DFT results

crystal & symmetry & method & result \\
\hline
MoSe₄V & P-6m2, hexagonal & r2SCAN+rVV10 & net magnetization 0.094 T \\
InIr₄Y & F-43m, cubic & r2SCAN meta-GGA & number of electrons in occupied 4d states per Y atom 2.3; yttrium 4d band centre (filled states only, Fermi level at zero) -3.02 eV; number of electrons in occupied 5d states per Ir atom 7.9; iridium 5d band centre (filled states only, Fermi level at zero) -3.01 eV; number of electrons in occupied 5s states per In atom 1.1; indium 5s band centre (filled states only, Fermi level at zero) -6.70 eV \\
Mo₄ScZr & F-43m, cubic & r2SCAN meta-GGA & mean Sc Bader volume 11.1 Å3; mean Zr Bader volume 15.5 Å3; mean Mo Bader volume 20.6 Å3 \\
SrNi5Sn2 & Immm & r2SCAN meta-GGA & mean Sr Bader volume 17.5 Å3; mean Ni Bader volume 14.7 Å3; mean Sn Bader volume 21.3 Å3 \\
Br₆CuKSe & C2, monoclinic & HSE06 hybrid DFT & computed smallest direct gap 1.92 eV; computed band-gap energy (incl. SOC) 1.79 eV \\
ZrAu6Al & C2/m & r2SCAN meta-GGA & volume-normalized absorption cross section of a small nanosphere in water (400–700 nm) 14 μm²/μm³; volume-normalized absorption cross section of a small nanosphere in water (700–1350 nm) 3.4 μm²/μm³ \\
AlMg₆Y & Amm2, orthorhombic & r2SCAN meta-GGA & enthalpy of formation 0.0 eV atom⁻¹ \\
TlSn(SO4)2 & R-3 & r2SCAN meta-GGA & conduction-band effective mass 13.00 m_0 \\
CuPt₃ & R-3m, rhombohedral & r2SCAN meta-GGA & average net Bader charge per Pt atom -0.12 e; average net Bader charge per Cu atom 0.37 e \\
USnN & P4/nmm & r2SCAN meta-GGA & ρλ product along the least favorable axis 77.0 ×10⁻¹⁶ Ω m²; spin polarization P of the electric current -26 % \\
AsAuCaSr & F-43m, cubic & r2SCAN+rVV10 & bulk modulus 53 GPa \\
Mn2RuAl & F-43m & r2SCAN meta-GGA & partial DOS of Mn 3d states at E_F per eV and Mn atom 0.28; partial DOS of Ru 4d states at E_F per eV and Ru atom 0.39; partial DOS of Al 3p states at E_F per eV and Al atom 0.21 \\